Calculations on Ge4SeSnTe4 in R3m with AMSET without the carriers' screening of phonons (r2SCAN's bands fitted to HSE06's, with spin-orbit coupling) yield a Seebeck coefficient with 10¹⁹ holes per cm³ at 600 K by AMSET of 347 μV/K and a rate at which polar phonons scatter holes in the pure crystal at 600 K of 36.7 per ps.
With AMSET without the carriers' screening of phonons (r2SCAN's bands fitted to HSE06's, with spin-orbit coupling), we obtain for chalcopyrite BeP2Sn (temperature: 600, bands: hse06, carriers: holes, doping: 19) a Seebeck coefficient with 10¹⁹ holes per cm³ at 600 K by AMSET of 389 μV/K, a peak power factor with holes at 600 K by AMSET of 42.2 μW/(cm K²), a peak power factor with holes at 600 K by AMSET along the best axis of 44.6 μW/(cm K²), a ratio of the best axis's peak power factor with holes at 600 K by AMSET to the worst axis's at that doping of 1.1 and a peak figure of merit with holes at 600 K for an assumed lattice of 1.07.
Calculations on Ag2ZnGeTe4 in I-4 with AMSET without the carriers' screening of phonons (r2SCAN's bands fitted to HSE06's, with spin-orbit coupling) yield a Seebeck coefficient with 10¹⁹ holes per cm³ at 600 K by AMSET of 327 μV/K, a rate at which polar phonons scatter holes in the pure crystal at 600 K of 36.5 per ps, a share of polar phonons in the pure crystal's scattering of holes at 600 K of 87 % and a conductivity with 10¹⁹ holes per cm³ at 600 K by AMSET of 110 S/cm.
With AMSET without the carriers' screening of phonons (r2SCAN's bands fitted to HSE06's, with spin-orbit coupling), we obtain for Bi2Sb2Se3Te3 in R3m a Seebeck coefficient with 10¹⁹ holes per cm³ at 600 K by AMSET of 289 μV/K and a rate at which polar phonons scatter holes in the pure crystal at 600 K of 86.3 per ps.
With AMSET without the carriers' screening of phonons (r2SCAN's bands fitted to HSE06's, with spin-orbit coupling), we obtain for Bi2GeTe4 in R-3m a Seebeck coefficient with 10¹⁹ holes per cm³ at 600 K by AMSET of 199 μV/K, a rate at which polar phonons scatter holes in the pure crystal at 600 K of 91.7 per ps, a share of polar phonons in the pure crystal's scattering of holes at 600 K of 86 % and a conductivity with 10¹⁹ holes per cm³ at 600 K by AMSET of 187 S/cm.
Calculations on PtSnSe (platinum tin selenide) in P213 with AMSET without the carriers' screening of phonons (r2SCAN's bands fitted to HSE06's, with spin-orbit coupling) yield a Seebeck coefficient with 10¹⁹ holes per cm³ at 600 K by AMSET of 410 μV/K, a rate at which polar phonons scatter holes in the pure crystal at 600 K of 31.9 per ps, a share of polar phonons in the pure crystal's scattering of holes at 600 K of 87 % and a conductivity with 10¹⁹ holes per cm³ at 600 K by AMSET of 193 S/cm.
With AMSET without the carriers' screening of phonons (r2SCAN's bands fitted to HSE06's, with spin-orbit coupling), we obtain for GaNbI8 (gallium niobium iodide) in C2/m (temperature: 600, bands: hse06, carriers: holes, doping: 19) a Seebeck coefficient with 10¹⁹ holes per cm³ at 600 K by AMSET of 454 μV/K, a peak power factor with holes at 600 K by AMSET of 1.0 μW/(cm K²), a peak power factor with holes at 600 K by AMSET along the best axis of 1.3 μW/(cm K²), a ratio of the best axis's peak power factor with holes at 600 K by AMSET to the worst axis's at that doping of 1.8 and a peak figure of merit with holes at 600 K for an assumed lattice of 0.06.
With AMSET without the carriers' screening of phonons (r2SCAN's bands fitted to HSE06's, with spin-orbit coupling), we obtain for Al4CdSSb4 in I-4 (temperature: 600, bands: hse06, carriers: holes, doping: 19) a Seebeck coefficient with 10¹⁹ holes per cm³ at 600 K by AMSET of 466 μV/K, a peak power factor with holes at 600 K by AMSET of 25.0 μW/(cm K²), a peak power factor with holes at 600 K by AMSET along the best axis of 25.8 μW/(cm K²), a ratio of the best axis's peak power factor with holes at 600 K by AMSET to the worst axis's at that doping of 1.1 and a peak figure of merit with holes at 600 K for an assumed lattice of 0.88.
Calculations on S2Sb2Te in R-3m with AMSET without the carriers' screening of phonons (r2SCAN's bands fitted to HSE06's, with spin-orbit coupling) yield a Seebeck coefficient with 10¹⁹ holes per cm³ at 600 K by AMSET of 464 μV/K, a rate at which polar phonons scatter holes in the pure crystal at 600 K of 177.8 per ps, a share of polar phonons in the pure crystal's scattering of holes at 600 K of 81 % and a conductivity with 10¹⁹ holes per cm³ at 600 K by AMSET of 23 S/cm.
Calculations on BCuSSe in Cc (temperature: 600, bands: hse06, carriers: holes, doping: 19) with AMSET without the carriers' screening of phonons (r2SCAN's bands fitted to HSE06's, with spin-orbit coupling) yield a Seebeck coefficient with 10¹⁹ holes per cm³ at 600 K by AMSET of 333 μV/K, a peak power factor with holes at 600 K by AMSET of 15.5 μW/(cm K²), a peak power factor with holes at 600 K by AMSET along the best axis of 29.2 μW/(cm K²), a ratio of the best axis's peak power factor with holes at 600 K by AMSET to the worst axis's at that doping of 6.7 and a peak figure of merit with holes at 600 K for an assumed lattice of 0.66.
Calculations on sulvanite Cu3NbTe4 (temperature: 600, bands: hse06, carriers: holes, doping: 19) with AMSET without the carriers' screening of phonons (r2SCAN's bands fitted to HSE06's, with spin-orbit coupling) yield a Seebeck coefficient with 10¹⁹ holes per cm³ at 600 K by AMSET of 377 μV/K.
With AMSET without the carriers' screening of phonons (r2SCAN's bands fitted to HSE06's, with spin-orbit coupling), we obtain for SiTeS in P-1 (temperature: 600, bands: hse06, carriers: holes, doping: 19) a Seebeck coefficient with 10¹⁹ holes per cm³ at 600 K by AMSET of 515 μV/K.
With AMSET without the carriers' screening of phonons (r2SCAN's bands fitted to HSE06's, with spin-orbit coupling), we obtain for Cu2MgS2Se2Si in Pmn21 (temperature: 600, bands: hse06, carriers: holes, doping: 19) a Seebeck coefficient with 10¹⁹ holes per cm³ at 600 K by AMSET of 473 μV/K, a peak power factor with holes at 600 K by AMSET of 11.6 μW/(cm K²), a peak power factor with holes at 600 K by AMSET along the best axis of 27.7 μW/(cm K²), a ratio of the best axis's peak power factor with holes at 600 K by AMSET to the worst axis's at that doping of 9.9 and a peak figure of merit with holes at 600 K for an assumed lattice of 0.53.
With AMSET without the carriers' screening of phonons (r2SCAN's bands fitted to HSE06's, with spin-orbit coupling), we obtain for Mg2HgTe3 (magnesium mercury telluride) in Imm2 (temperature: 600, bands: hse06, carriers: holes, doping: 19) a Seebeck coefficient with 10¹⁹ holes per cm³ at 600 K by AMSET of 417 μV/K, a peak power factor with holes at 600 K by AMSET of 8.1 μW/(cm K²), a peak power factor with holes at 600 K by AMSET along the best axis of 11.3 μW/(cm K²), a ratio of the best axis's peak power factor with holes at 600 K by AMSET to the worst axis's at that doping of 1.9 and a peak figure of merit with holes at 600 K for an assumed lattice of 0.36.
Calculations on Mg4TeSe2S in Pmn21 (temperature: 600, bands: hse06, carriers: holes, doping: 19) with AMSET without the carriers' screening of phonons (r2SCAN's bands fitted to HSE06's, with spin-orbit coupling) yield a Seebeck coefficient with 10¹⁹ holes per cm³ at 600 K by AMSET of 520 μV/K, a peak power factor with holes at 600 K by AMSET of 2.0 μW/(cm K²), a peak power factor with holes at 600 K by AMSET along the best axis of 2.8 μW/(cm K²), a ratio of the best axis's peak power factor with holes at 600 K by AMSET to the worst axis's at that doping of 1.8 and a peak figure of merit with holes at 600 K for an assumed lattice of 0.12.
With AMSET without the carriers' screening of phonons (r2SCAN's bands fitted to HSE06's, with spin-orbit coupling), we obtain for aluminium monosulfide (AlS) in R3m a Seebeck coefficient with 10¹⁹ holes per cm³ at 600 K by AMSET of 499 μV/K and a rate at which polar phonons scatter holes in the pure crystal at 600 K of 152.2 per ps.
With AMSET without the carriers' screening of phonons (r2SCAN's bands fitted to HSE06's, with spin-orbit coupling), we obtain for S3Sn4Te in Pm a Seebeck coefficient with 10¹⁹ holes per cm³ at 600 K by AMSET of 324 μV/K, a rate at which polar phonons scatter holes in the pure crystal at 600 K of 106.3 per ps, a share of polar phonons in the pure crystal's scattering of holes at 600 K of 87 % and a conductivity with 10¹⁹ holes per cm³ at 600 K by AMSET of 53 S/cm.
With AMSET without the carriers' screening of phonons (r2SCAN's bands fitted to HSE06's, with spin-orbit coupling), we obtain for AlAsGaP in R3m (temperature: 600, bands: hse06, carriers: holes, doping: 19) a Seebeck coefficient with 10¹⁹ holes per cm³ at 600 K by AMSET of 332 μV/K, a peak power factor with holes at 600 K by AMSET of 21.9 μW/(cm K²), a peak power factor with holes at 600 K by AMSET along the best axis of 26.8 μW/(cm K²), a ratio of the best axis's peak power factor with holes at 600 K by AMSET to the worst axis's at that doping of 2.3 and a peak figure of merit with holes at 600 K for an assumed lattice of 0.62.
Calculations on hexagonal zinc telluride in P63mc (temperature: 600, bands: hse06, carriers: holes, doping: 19) with AMSET without the carriers' screening of phonons (r2SCAN's bands fitted to HSE06's, with spin-orbit coupling) yield a Seebeck coefficient with 10¹⁹ holes per cm³ at 600 K by AMSET of 353 μV/K, a peak power factor with holes at 600 K by AMSET of 13.8 μW/(cm K²), a peak power factor with holes at 600 K by AMSET along the best axis of 13.9 μW/(cm K²), a ratio of the best axis's peak power factor with holes at 600 K by AMSET to the worst axis's at that doping of 1.0 and a peak figure of merit with holes at 600 K for an assumed lattice of 0.50.
Calculations on hexagonal antiperovskite Ba3BiN (temperature: 600, bands: hse06, carriers: holes, doping: 19) with AMSET without the carriers' screening of phonons (r2SCAN's bands fitted to HSE06's, without spin-orbit coupling) yield a Seebeck coefficient with 10¹⁹ holes per cm³ at 600 K by AMSET of 322 μV/K, a peak power factor with holes at 600 K by AMSET of 6.2 μW/(cm K²), a peak power factor with holes at 600 K by AMSET along the best axis of 7.1 μW/(cm K²), a ratio of the best axis's peak power factor with holes at 600 K by AMSET to the worst axis's at that doping of 1.8 and a peak figure of merit with holes at 600 K for an assumed lattice of 0.26.
With AMSET without the carriers' screening of phonons (r2SCAN's bands fitted to HSE06's, with spin-orbit coupling), we obtain for BiSbTeSe2 in R3m a Seebeck coefficient with 10¹⁹ holes per cm³ at 600 K by AMSET of 217 μV/K and a rate at which polar phonons scatter holes in the pure crystal at 600 K of 101.9 per ps.